First-principles data

A pair made of an oxygen vacancy and a carbon substitutional on oxygen in baddeleyite-type HfO2 (charge -2, on the O site with 4 Hf at 2.14 to 2.25 Å, atom: Hf with 5 O at 2.08 to 2.23 Å and 1 C at 2.12 Å, 2.1 Å from the defect) was studied in PBEsol ΔSCF on r2SCAN geometries (remark: such values missed their lab check, which had only other elements; the frozen core may make Hf's shifts 10 to 20% too large), where its core-level Hf 4f binding-energy shift (relative to the perfect crystal) equals -1.75 eV.
Within HSE06 ΔSCF, a Hf atom (bonded to 6 O at 2.04 to 2.28 Å; 0.9 Å into the orthorhombic HfO2 from the interface) in a stack of (100)-oriented orthorhombic HfO2 on amorphous SiO2 (remark: atoms' shifts narrowly missed their lab check; one small model of the interface; the frozen core made Hf's shifts 21% too large in test molecules) is found to have a core-level Hf 4f binding-energy shift (relative to the mean line inside the orthorhombic HfO2) of 0.53 eV.